DFT results

1. monoclinic Bi2 F4 O1 (space group #15): r²SCAN+rVV10 bulk modulus 65 GPa
2. monoclinic Bi3 S2 Se2 (space group #12): HSE06, intrinsic part, bands filled at 300 K spin Hall conductivity in HSE06 74 ħ/e S/cm, spin Hall conductivity in HSE06 with the spin along its own flow 173 ħ/e S/cm
3. rhombohedral Mg3 O6 Te1 (space group #148), temperature: 300: HSE06 lattice thermal conductivity along c at 300 K by the Boltzmann equation in HSE06 7.57 W/(m K)
4. tetragonal O5 Sr4 Tl1 (space group #87): r²SCAN+rVV10 contrast of the reflectance between polarisations at 633 nm 6 points
5. tetragonal Ga1 Hf2 (332) (space group #140): r2SCAN surface energy 2.04 J/m2
6. CsSmCdTe3 (space group Cmcm): HSEsol density 5.75 g/cm³, energy above competing phases -16 meV/atom; vs observed: density 5.689 g/cm³ (orthorhombic, calculated from X-ray cell)
7. orthorhombic S1 Sc3 Se2 (space group #71): r2SCAN density 4.61 g/cm³, energy above competing phases 47 meV/atom, cohesive energy 5.25 eV/atom, states at Fermi level 0.50 per eV per atom
8. γ-CoV2O6 (space group #2): r²SCAN+U shear modulus 55 GPa, Young's modulus 140 GPa
9. hexagonal In1 Lu3 N2 (space group #194): r²SCAN+rVV10 shear modulus 88 GPa, Young's modulus 214 GPa
10. Cu2ZnBr4 (space group P-42m): HSE06 highest vibration at Γ, without the longitudinal shift, in HSE06 202 cm⁻¹, strength of the strongest infrared line in HSE06 151 km/mol per formula unit, strength per volume of all the infrared lines in HSE06 2.72 km/mol per Å³, share of the strongest infrared line in the strength of all, in HSE06 30 %, frequency of the strongest infrared line in HSE06 202 cm⁻¹
11. tetragonal Bi1 Zr3 (space group #82): r²SCAN, with independent particles film's extinction coefficient k at 365 nm 2.16, film's refractive index n at 365 nm 2.65
12. orthorhombic Ba4 Ga3 Si1 (space group #25): r2SCAN bulk modulus 25 GPa